Simulation summary

FeNi6Zn (space group P4/mmm) by r2SCAN -> bulk modulus 201 GPa
Ca3La5Te8 (space group R-3m, no. 166) by r²SCAN+rVV10 -> bulk modulus 53 GPa
PrRu3B2 (space group P6/mmm) by r2SCAN -> bulk modulus 227 GPa
Cu3Au4 (space group I4/mmm) by r2SCAN -> bulk modulus 154 GPa
La2CuZn2 (space group C2/m, no. 12) by r2SCAN -> bulk modulus 52 GPa
Sc10Si3As3 (space group P-62m, no. 189) by r2SCAN -> bulk modulus 94 GPa
Tl4CdI6 (space group P4/mnc, no. 128) by r²SCAN+rVV10 -> bulk modulus 19 GPa
C8H18BrLiN2O4 (space group Fdd2, no. 43) by r²SCAN+rVV10 -> bulk modulus 15 GPa